Computed values

amorphous SiO2 with 4.1 F per nm², reaction MoCl5 → MoCl4* + Cl*, 1.45 nm² cell
functional: HSE06-D3(BJ)//r2SCAN+rVV10
remark: r2SCAN+rVV10 missed its lab check on barriers; one patch of a glass that a learned potential made; the slab has a lower form
activation energy E_a referenced to the adsorbed state: 2.86 eV
apparent activation energy relative to the separated reactants: 1.97 eV

Si(111), with one H on each top Si atom, etch step (*Si)3SiH + NH3(g) → (*Si)2SiH(NH2) + *SiH (NH3 breaking the Si-Si back bond), 1.15 nm² cell
functional: ωB97M-V//r2SCAN+rVV10 with a CCSD(T) cluster correction
remark: r2SCAN+rVV10 missed its lab check on barriers
activation energy E_a, referenced to the adsorbed state: 2.01 eV
E_TS relative to the separated reactants: 1.89 eV
reverse barrier: 1.23 eV
overall activation barrier (maximum energy increase from any state to a subsequent one): 2.01 eV